First-principles data

When Bi3Ba(311) surface (Pm-3m) (9.1 Å film) is calculated with HSE06 hybrid DFT (remark: doubtful: it includes the strain energy of another functional's geometry), the surface formation energy is 0.27 J m⁻².
When the (101) surface of Ti4Rh5Al (P4/mmm) (8.6 Å film) is calculated with r2SCAN meta-GGA, the surface formation energy is 2.42 J m⁻².
When Na2KSb(110) surface (Fm-3m) (10.9 Å film) is calculated with MACE-MPA-0 (machine-learned potential), the surface formation energy is 0.32 J m⁻².
We ran r2SCAN meta-GGA on the (001) surface of SrZnF4 (I41/a) (11.6 Å film) and found that its surface formation energy is 0.55 J m⁻².
We ran HSE06 hybrid DFT on ZnCd2MgS4(11-20) surface (R3m) (10.0 Å film) and found that its surface formation energy is 0.43 J m⁻².
We ran DFT (PBEsol) on InCdAsS(11-20) surface (R3m) (8.5 Å film) and found that its surface formation energy is 0.45 J m⁻².
When the (100) surface of Ba2HgPSb (P21/m) (7.6 Å film) is calculated with DFT (PBEsol), the surface formation energy is 0.32 J m⁻².
When InAgSe2(11-20) surface (R-3m) (5.9 Å film) is calculated with HSE06 hybrid DFT (remark: doubtful: it includes the strain energy of another functional's geometry), the surface formation energy is 0.54 J m⁻².
We ran r2SCAN meta-GGA on Fe6MgGe4(0001) surface (R-3m) (13.0 Å film) and found that its surface formation energy is 1.46 J m⁻².
When Ga2CoMg(010) surface (P2_1/c) (7.1 Å film) is calculated with DFT (PBEsol), the surface formation energy is 1.64 J m⁻².
We ran optB88-vdW on Sn3Cu2Au(11-20) surface (R-3) (10.9 Å film) (remark: doubtful: it includes the strain energy of another functional's geometry) and found that its surface formation energy is 0.98 J m⁻².
When the (001) surface of Cs2Po5 (C2/m) (15.9 Å film) is calculated with r2SCAN meta-GGA, the surface formation energy is 0.17 J m⁻².
We ran r2SCAN+rVV10 on the (10-10) surface of IrF3 (R-3c) (4.3 Å film) (remark: doubtful: it includes the strain energy of another functional's geometry) and found that its surface formation energy is 1.26 J m⁻².
When Bi2U(100) surface (P4/nmm) (11.0 Å film) is calculated with DFT (PBEsol) (remark: not the ground state), the surface formation energy is 0.96 J m⁻².
We ran r2SCAN meta-GGA on Sn2Au2LaBa(11-20) surface (P-3m1) (7.2 Å film) and found that its surface formation energy is 0.88 J m⁻².
When Cd2BeO3(110) surface (Cmc2_1) (10.0 Å film) is calculated with SG4 (remark: doubtful: it includes the strain energy of another functional's geometry), the surface formation energy is 1.73 J m⁻².